Calculated properties

Formula; Space group; System; Method; Result
TaN (tantalum(III) nitride); P6̄m2, no. 187; Cr incorporated on the Ta sublattice; RPBE on r2SCAN geometries; Cr magnetic moment 1.40 μ_B
Os (osmium); P6₃/mmc, no. 194; Cr replacing Os at the I2 fault, (0001) plane,; DFT (r2SCAN); "m_Cr at the fault-plane nearest site 2.13 μ_B; magnetic moment of the chromium atom at a site remote from the fault plane 1.27 μ_B"